{"formula": "Hf3Ti4TaN8", "sg": "R-3m", "xc": "DFT-r2SCAN", "electron occupation of the 5d subshell per hafnium atom": 2.4, "EF-referenced center of mass of the occupied Hf 5d partial DOS [eV]": -5.09, "electron occupation of the 3d subshell per titanium atom": 2.5, "EF-referenced center of mass of the occupied Ti 3d partial DOS [eV]": -3.71, "electron occupation of the 5d subshell per tantalum atom": 3.2, "EF-referenced center of mass of the occupied Ta 5d partial DOS [eV]": -4.69}
{"formula": "Cu2Cr3SnS8", "sg": "R-3m", "xc": "DFT-r2SCAN", "electron occupation of the 5p subshell per tin atom": 2.0, "electron occupation of the 3p subshell per sulfur atom": 4.7, "EF-referenced center of mass of the occupied S 3p partial DOS [eV]": -3.22}